First-principles data

Zn5OS4 [P1] by DFT-HSE06 -> calculated lowest direct bandgap 2.76 eV
InBa₃N₃ [P6₃/m] by DFT-r2SCAN -> K_0 52 GPa
baryte (barium sulfate), (110) slab by DFT-r2SCAN -> γ_surf 0.50 J/m2
Cu₆Pt₉Co₃₁Ge₂(0001) surface [P3m1] by PET-MAD, on structures that it relaxed and DFT didn't (remark: on the first side of (0001), next to Cu) -> CH₄ dissociation barrier starting from the gas-phase molecule, with energies and relaxed structures from a machine-learned interatomic potential 1.39 eV, MLIP activation barrier E_a for dissociation of adsorbed CH₄ at MLIP-optimized geometries 1.54 eV, E_TS for CH₄ dissociation (relaxed and evaluated with an ML potential) 1.39 eV, MLIP energy of adjacent coadsorbed CH₄ fragments (MLIP-relaxed structures) 0.63 eV
Mo₁₆Ta₂H₃Te₂₄ [P1̄] by DFT-r2SCAN -> formation energy from the elements -0.31 eV per atom
IrNi [Pnma] by DFT-r2SCAN -> G-modulus 99 GPa, Young's modulus 265 GPa
SnSr₃SeS₃ [Pmn2₁] by DFT-r2SCAN -> V/N 27.7 Å³/atom
YZr2N5 [P4/mmm] by DFT-r2SCAN -> crystallographic density D_x 5.15 g/cm³, ΔE vs. competing phases 271 meV per atom, crystal binding energy relative to isolated atoms 6.24 eV per atom, density of states at the Fermi energy 0.35 per eV per atom